Simulation summary

Calculations on a free-standing (111) slab of polar orthorhombic (Pca21) ZrO<sub>2</sub> with 6 cation layers (polar axis along c, 1×2 supercell (92 Å²) with 2 OH⁻ adsorbed on the positive surface and 2 H⁺ on the negative surface, 2 Al substituting for Zr and 1 oxygen vacancy, dopants in the outermost cation layer of the positive polar surface) with LDA on r2SCAN+rVV10 geometries (remark: the same calculation in r2SCAN+rVV10 missed its lab check; includes a lasting rearrangement of the host) yield a segregation energy E<sub>seg</sub> relative to the slab centre (negative = favourable) of -1.276 eV per Al.